4H-SiC (P63mc), N on C's site next to a vacancy of C, on the hexagonal site of C and the quasi-cubic site of C, net spin 1 μB at charge 0 and 0 μB at charge -1 | HSE06 | configuration coordinate displacement ΔQ for the 0/-1 transition 1.21 amu^½ Å | maximum ionic displacement between the 0 and -1 charge states 0.17 Å